DFT results

Compound; Symmetry; Functional; Reuss bulk modulus at 300 K by r2SCAN with dispersion forces [GPa]; expt.
BaZnSbF; P4/nmm; r2SCAN+rVV10, Reuss's bound at 300 K; 45.2; -
cubic Laves phase LaAl2; Fd-3m; r2SCAN+rVV10, Reuss's bound at 300 K; 68.8; bulk modulus = 69 GPa
Mg2HgCdS4; I-42m; r2SCAN+rVV10, Reuss's bound at 300 K; 60.1; -
Zn2PN3; Cmc21; r2SCAN+rVV10, Reuss's bound at 300 K; 192.8; -
bismuth antimonide; R3m; r2SCAN+rVV10, Reuss's bound at 300 K; 30.6; -
CaGeTe2; R-3m; r2SCAN+rVV10, Reuss's bound at 300 K; 43.3; -
lithium aluminum selenide; I-42d; r2SCAN+rVV10, Reuss's bound at 300 K; 40.2; -
AgIn3As2S2; P-4m2; r2SCAN+rVV10, Reuss's bound at 300 K; 59.5; -
vanadium fluorophosphate; C2/c; r2SCAN+rVV10, Reuss's bound at 300 K; 62.1; -
CuGeAsTe; Pca21; r2SCAN+rVV10, Reuss's bound at 300 K; 62.8; -